DFT results

formula	space group	system	functional	remark	result
CoSi$_{2}$	Fm-3m	isolated 1.23 nm thick (111) slab, 12 atomic layers thick, terminated on each side by Si 0.77 Å above the next Co plane before relaxation, ordered top-side O adsorption at 8.2×10¹⁴ atoms/cm²	r²SCAN	-	DOS(E$_{F}$) normalised by the number of atoms in the conductor 0.494 states/(eV atom)
amorphous phase of TaSi$_{2}$	-	rapidly cooled from the liquid state	r²SCAN on PBEsol geometries	a learned potential made the glass	DOS at the Fermi level 0.37 states/(eV atom); energy above the P6222 crystal 0.402 eV/atom
WSi$_{2}$	I4/mmm	free-standing [110] NW (diameter 1.26 nm), 42 atoms per unit cell, composition W$_{14}$Si$_{28}$	PBEsol on rescaled r²SCAN geometries	functionals differ widely on its moments; its moments gain little, and may vanish with more k-points	N(E$_{F}$) 0.609 states/(eV atom)
MoP	P-6m2	free-standing [2-1-10] NW (diameter 0.58 nm), 6 atoms per unit cell, composition Mo$_{3}$P$_{3}$	PBEsol on rescaled r²SCAN geometries	functionals differ widely on its moments; its moments gain little, and may vanish with more k-points	N(E$_{F}$) 0.623 states/(eV atom)